Computed values

We ran DFT (LDA) on the (100) face of MgLaPd$_2$Al [P4/nmm] (12.8 Å thick layer) and found that its density of states within about 0.2 eV of the Fermi level is 0.673 states/eV per atom.
We ran DFT-r2SCAN on the (001) face of PtAu$_8$ [I4/mmm] (6.1 Å thick layer) (remark: doubtful) and found that its density of states within about 0.2 eV of the Fermi level is 0.292 states/eV per atom.
We ran DFT-PBEsol on the (110) surface of Heusler Co2MnGa [Fm-3m] (4.0 Å film) and found that its density of states within about 0.2 eV of the Fermi level is 1.268 states/eV per atom, its spin polarisation near the Fermi level is -26.28 % and its largest spin moment on one atom is 3.063 μB.
We ran DFT-PBEsol on the (10-10) face of ScAuIn [P-62m] (11.0 Å thick layer) (remark: doubtful) and found that its density of states within about 0.2 eV of the Fermi level is 0.695 states/eV per atom.
We ran MVS on the (100) face of NbRh$_2$Zn [I4/mmm] (6.1 Å thick layer) and found that its density of states within about 0.2 eV of the Fermi level is 0.993 states/eV per atom.
When the (100) face of Sc$_3$Mo$_4$ [I4/mmm] (6.3 Å thick layer) is calculated with DFT-PBEsol, the density of states within about 0.2 eV of the Fermi level is 1.669 states/eV per atom.
When the (100) face of LaGa$_2$Al$_4$ [Cmmm] (6.3 Å thick layer) is calculated with DFT-HSE06 (remark: doubtful), the density of states within about 0.2 eV of the Fermi level is 0.423 states/eV per atom.
When Sc$_4$Pt$_2$AgZn [R-3m] is calculated with AM05, the density of states within about 0.2 eV of the Fermi level is 0.661 states/eV per atom.
We ran HSEsol on the (110) face of Hf$_4$PdCu [P4/mmm] (11.2 Å thick layer) and found that its density of states within about 0.2 eV of the Fermi level is 0.529 states/eV per atom.
We ran HSEsol on a (010) film of Mn2Rh3Ge (about 13 Å thick (on the ordered crystal's own axes), with Cr for the outermost Mn) and found that its density of states within about 0.2 eV of the Fermi level is 0.289 states/eV per atom, its spin polarisation near the Fermi level is 18.12 % and its largest spin moment on one atom is 4.183 μB.
When the (010) face of Cu$_3$O$_2$F$_2$ [P2$_1$/c] (6.0 Å thick layer) is calculated with WC, the density of states within about 0.2 eV of the Fermi level is 0.469 states/eV per atom, the spin polarisation near the Fermi level is -39.48 % and the largest spin moment on one atom is 0.483 μB.
When the (110) surface of V2NiCu [P4/mmm] (8.8 Å film) is calculated with DFT-PBEsol, the density of states within about 0.2 eV of the Fermi level is 1.106 states/eV per atom.
We ran DFT-r2SCAN on the (100) face of Mg$_2$Sn$_5$ [P4/mbm] (10.4 Å thick layer) (remark: doubtful) and found that its density of states within about 0.2 eV of the Fermi level is 0.424 states/eV per atom.
We ran MS0 on the (100) face of HfNbAu [P4/nmm] (3.4 Å thick layer) and found that its density of states within about 0.2 eV of the Fermi level is 0.897 states/eV per atom.
When a (110) film of La8Zn (about 8 Å thick ({100} on the underlying cubic axes)) is calculated with mTASK, the density of states within about 0.2 eV of the Fermi level is 0.939 states/eV per atom.
We ran DFT-r2SCAN on a nanosheet of SnAsSe$_3$ [P6$_3$mc] (3-layer-thick film) and found that its density of states within about 0.2 eV of the Fermi level is 0.496 states/eV per atom.
We ran HSE12 on the (11-20) surface of In2CoNiSb2 [R3m] (4.3 Å film) and found that its density of states within about 0.2 eV of the Fermi level is 0.265 states/eV per atom.
When the (101) surface of Hf4FeSi [P4/mcc] (4.1 Å film) is calculated with DFT (LDA), the density of states within about 0.2 eV of the Fermi level is 1.148 states/eV per atom.
When the (010) face of CoPt$_3$Ni$_2$ [Cmmm] (5.7 Å thick layer) is calculated with PBEsol+SOC, the density of states within about 0.2 eV of the Fermi level is 1.565 states/eV per atom, the largest spin moment on one atom is 2.008 μB and the largest orbital moment on one atom, in size is 0.156 μB.
When the (100) face of Sc$_5$AsTe$_5$ [C2/m] (12.0 Å thick layer) is calculated with SOGGA, the density of states within about 0.2 eV of the Fermi level is 0.629 states/eV per atom.
We ran DFT-r2SCAN on the (11-20) face of TiNb$_2$Ru$_3$ [P-3m1] (6.6 Å thick layer) and found that its density of states within about 0.2 eV of the Fermi level is 0.692 states/eV per atom.
When Sc$_4$GaC$_2$Bi [P-6m2] is calculated with DFT (LDA), the density of states within about 0.2 eV of the Fermi level is 0.377 states/eV per atom.
We ran DFT-HSE06 on a (110) film of Co2Pt2NiAl (about 8 Å thick, with B for the outermost Al) and found that its density of states within about 0.2 eV of the Fermi level is 0.300 states/eV per atom, its spin polarisation near the Fermi level is -28.40 % and its largest spin moment on one atom is 2.491 μB.
When MnFe$_2$Ni$_3$ [P4/mmm] is calculated with SCAN+rVV10, the density of states within about 0.2 eV of the Fermi level is 0.562 states/eV per atom, the spin polarisation near the Fermi level is -38.56 % and the largest spin moment on one atom is 3.397 μB.